According to PBEsol+D3(BJ), CuLiS (F4̄3m) has a lowest optical phonon at the zone centre (negative if imaginary) of 210.3 cm⁻¹.
At the DFT-PBE level, Al2PSb (R3m) (+3.6% shear strain between [1-100] and [11-20]) shows a lowest optical phonon at the zone centre (negative if imaginary) of 72.18 cm⁻¹.
According to PET-OMat-S (machine-learned potential), Ag3In4Sn (Pm) has a lowest optical phonon at the zone centre (negative if imaginary) of 29.13 cm⁻¹.
At the PET-OMAD-S+D3(BJ) (machine-learned potential) level, ZrTiN2Cl2 (Pmm2) shows a lowest optical phonon at the zone centre (negative if imaginary) of 79.03 cm⁻¹.
At the PET-OMAD-S (machine-learned potential) level, InB₃P₄ (R3m) shows a lowest optical phonon at the zone centre (negative if imaginary) of 21.35 cm⁻¹.
At the PET-OMat-S (machine-learned potential) level, Al₂CTe (R3m) (shear strain of +4.5% between the [11̄00] and [0001] directions) shows a lowest optical phonon at the zone centre (negative if imaginary) of 107.6 cm⁻¹.
At the PET-OMAD-S (machine-learned potential) level, Cd₃Au₂Ni₃ (Pmmm) (biaxial ε_∥ = +0.8%, (001) plane) shows a lowest optical phonon at the zone centre (negative if imaginary) of 61.40 cm⁻¹.
At the DFT-PBE level, NaK₄Cl₅ (I4/m) (P = 2 GPa) shows a lowest optical phonon at the zone centre (negative if imaginary) of 68.02 cm⁻¹, a mean electronic relative permittivity of 2.420, a long-wavelength refractive index (mean over directions) of 1.556 and a birefringence (extraordinary less ordinary index) of 0.001.
At the SevenNet-l3i5 (machine-learned potential) level, PbZrBa₂O₆ (P4/mmm) shows a lowest optical phonon at the zone centre (negative if imaginary) of -46.56 cm⁻¹.
According to PET-MAD-S 1.6 (machine-learned potential), Al₄NP₃ (R3m) has a lowest optical phonon at the zone centre (negative if imaginary) of 95.44 cm⁻¹.
According to rVV10, a two-dimensional (2D) nanosheet of Ga₂Bi₂As₃Br₃ has a lowest optical phonon at the zone centre (negative if imaginary) of 16.02 cm⁻¹.
According to PET-OMAD-S+D3(BJ) (machine-learned potential), Cd₅MgS₆ (P3m1) (with the lattice vectors of MgCd₅Se₆) has a lowest optical phonon at the zone centre (negative if imaginary) of 28.41 cm⁻¹.